Q: What does r2SCAN give for NiSi (MnP-type), (111) twin boundary, Al on Ni site (most stable solute configuration, Γ = 1/1.14 atoms/nm²)?
A: The nearest Ni neighbor distance of the Al solute is 2.45 Å, the nearest Si neighbor distance of the Al solute is 2.50 Å and the Voronoi polyhedral volume of the Al solute atom is 14.4 Å³.

Q: What does rev-vdW-DF2 give for the reaction Cu(Me-amd)* → Cu* + Me-amd* on Al-terminated θ-CuAl2(001) precovered with 21.9 Cu per nm² (1.46 nm² cell, Me-amd: N,N'-dimethylacetamidinate) (remark: the layer has a lower arrangement that the search missed; the barrier may be too high, as the path starts above the reactants' lowest state; the surface itself rearranges; counts from the reactant's rearranged layer; the top may be too high, as its layer is in a higher form than the reactant's; the layer is metastable)?
A: The length of the breaking Cu-N bond in the transition state is 2.88 Å, the ν‡ (magnitude of the imaginary frequency, fixed slab) is 46 cm^-1, the net Bader charge on the adsorbate in the activated complex is -0.57 e and the zero-point vibrational energy correction to the forward reaction barrier is -0.02 eV.

Q: What does rev-vdW-DF2 give for AlH2(N(CH3)3) adsorbed on Al-terminated D023-ZrAl3(110) (remark: this method missed its lab check)?
A: The formation energy relative to Al(s), CH4(g), NH3(g) and H2(g) is 1.06 eV.

Q: What does DD-PBE0 on HSE06 geometries give for the Li-Zr pair (Li_Ga–Zr_Ga) in β-gallia (C2/m, #12) (charge +1, spin 1, on the Ga site with 4 O at a mean 1.84 Å and the Ga site with 6 O at a mean 2.00 Å, about C1 symmetry, nucleus: Zr with 6 O at 2.03 to 2.17 Å, part of the defect, 4.85 Å from the atom with the most spin) (remark: the isotropic part lacks core polarization)?
A: The ⁹¹Zr dipolar hyperfine term T (A∥ = a_iso + 2T) is -0.05 MHz.

Task: estimate the r2SCAN+rVV10 result for Hf0.25Zr0.75O2:Ti (Pca2₁, Ti on 6.25% of cation sites) (no applied stress, one SQS realization with cell contents Zr23Hf7Ti2O64).
Answer: mean static relative permittivity at constant strain 26.5, long-axis (a) static dielectric constant, strain-clamped 22.3, ε_22^S (static) 28.8 and low-frequency dielectric constant along [001], the polar axis, at constant strain 28.4

Task: estimate the HISS result for chlorine incorporated in place of oxygen in an amorphous oxide of In, Ga and Zn in the atomic ratio 1:3:6 (remark: a learned potential made the glass; not checked against measurements; a lower hop is often missed; one hop doesn't show how mobile it is; the sites that gave a value needn't be typical).
Answer: site-to-site standard deviation of the lowest single-hop migration barrier of Cl in charge state +1 0.98 eV

Task: estimate the LAK with a full core hole on r2SCAN geometries result for an O atom (neighbours Ga at 1.81 Å (which has 4 O), In at 2.09 Å (6 O), In at 2.14 Å (6 O)) in amorphous InGaZnO4 quenched at 270 K/ps (quenched, defect-free, sample ID 6, 1 eV broadening applied, energy calibrant: measured ZnO peak) (remark: not checked against measurements; a learned potential made the glass).
Answer: O K-edge absorption cross section at the 1st of 3 peaks 1.10 Mb, O K-edge XAS peak cross-section (peak 2 of 3) 0.70 Mb and O K-edge XAS peak height (absolute cross section, 3rd of 3 peaks) 0.74 Mb

Task: estimate the r2SCAN+rVV10 result for antipolar orthorhombic (Pbca) ZrO2 with Ga on 6.25% of the cation sites and compensating vacancies on 1.56% of the O sites (clamped to the polar phase's (111) plane at -2% biaxial strain, in its own lowest orientation, one quasi-random Zr30Ga2O63 cell) (remark: not checked against measurements).
Answer: shortest axis of the pseudocubic unit cell 4.983 Å, intermediate-length cell edge in the pseudocubic setting 5.052 Å and pseudocubic long-axis length 5.208 Å